DFT results

crystal	system	theory	Ge Bader charge (mean of 4 atoms, 2.6 Å from defect centre) [e]	Ge Bader charge (mean of 7 atoms, 4.0 Å from defect centre) [e]	Ge Bader charge (mean of 3 atoms, 4.2 Å from defect centre) [e]	Ge Bader charge (mean of 3 atoms, 4.8 Å from defect centre) [e]
germanium	S–H defect pair (S_Ge–H_i), at the experimental lattice parameters, charge state +1	r²SCAN	0.25	0.00	0.03	0.01